[GFN1-xTB (tight binding)] Ga5NAs4 (I-4): elastic modulus C44 = 41.25 GPa, isotropic Poisson ratio (VRH) = 0.275, empirical-model Hv = 4.954 GPa, polycrystalline P-wave velocity = 4.516 km s⁻¹, polycrystalline shear wave velocity = 2.515 km s⁻¹, θD from elastic constants = 301.2 K